Calculated properties

## RbPd3O6 [Cm]
HSE06+D3 results
calculated band gap: 2.0 eV

## orthorhombic Pb(OH)2 [Pnnm, No. 58]
r2SCAN+rVV10 results
net spin moment: 0.0 μB per atom

## Li2Cu3GaSi2 [Amm2]
DFT (r2SCAN) results
ΔH_f: -0.1 eV/atom

## LuCdB [P-3m1]
DFT (r2SCAN) results
net spin moment: 0.0 μB per atom

## KAsTe2 [R-3m]
hybrid DFT (HSE06) results
calculated E_g^dir: 1.62 eV
calculated band gap with SOC: 1.15 eV

## tetragonal TiWCo2Si2 [I-42d, No. 122]
DFT (r2SCAN) results
volume per atom: 14 Å³ per atom

## hexagonal Mg2Rh2Zn3Pb [P6_3/mmc, No. 194]
DFT (r2SCAN) results
ΔH_f: -0.2 eV/atom

## monoclinic NbVCl4F2 [C2/m, No. 12]
r2SCAN+U results
energy relative to the most stable decomposition products: -16 meV/atom